Calculated properties

SrAg2SnSi in I4mm, no. 107 by PET-OMAD-S (machine-learned potential) (remark: without LO-TO splitting) => highest zone-center phonon frequency 293 cm⁻¹
Fe4Al3Si in P4/mmm, no. 123 by r2SCAN (remark: doubtful: it relaxed to a cell whose proportions differ from the given one's by over 8%; without LO-TO splitting) => highest zone-center phonon frequency 419 cm⁻¹